DFT results

DFT (r2SCAN) run on RbNaTl2BrCl3 (Pm) finished: lowest optical phonon at the zone centre (negative if imaginary) = 25.26 cm⁻¹, mean electronic relative permittivity = 3.099, long-wavelength refractive index (mean over directions) = 1.760
PET-MAD-S 1.6 (machine-learned potential) run on Ba2Zn2SiAl (P-6m2) finished: volume = 28 Å³ per atom
DFT (r2SCAN) run on B3N2As (P3m1), under 8 GPa finished: resistivity times mean free path, ρλ (along c) = 44.00 10⁻¹⁶ Ω m²
DFT (PBEsol) run on Zr3Ti3Ga2P (P-62m) finished: bulk modulus = 137 GPa
PET-OMat-S+D3(BJ) (machine-learned potential) run on TeS (P1), -3% equibiaxial strain in (001) finished: volume = 26 Å³ per atom
SevenNet-0 (machine-learned potential) run on Ag2PbS3 (Cmc21), on the lattice of Ag2GeS3 (remark: doubtful: this method may have relaxed the cell to another structure than the given one) finished: lowest optical phonon at the zone centre (negative if imaginary) = 16.23 cm⁻¹
hybrid DFT (HSE06) run on Ti3W5 (Cmmm) finished: density of states within about 0.2 eV of the Fermi level = 1.006 states/eV per atom
r2SCAN+D3(BJ) run on Hf2TiS5Se (Cm) finished: formation energy = -1.7 eV per atom
DFT (PBEsol) run on LiCd2InSe2S2 (Fmm2) (remark: doubtful) finished: static dielectric constant = 9
TASK run on PbHg3S4 (I-42m) finished: calculated band gap = 1.5 eV
r2SCAN-L run on Nb4VCN4 (P-6m2) finished: volume = 11 Å³ per atom
DFT (r2SCAN) run on InB2As3 (Imm2) finished: density = 5.654 g/cm³, mean distance to the nearest neighbour = 2.175 Å, lattice constant a = 3.616 Å, lattice constant b = 11.00 Å, lattice constant c = 5.332 Å, mean distance from the In site to its 4 nearest neighbours = 2.575 Å